r²SCAN+rVV10 predicts that tetragonal RbSn$_{2}$F$_{5}$ (I4/mmm, No. 139) has a formation energy of -2.62 eV/atom.
r2SCAN predicts that tetragonal ThCoSi (P4/nmm, No. 129) has a formation energy of -0.67 eV/atom.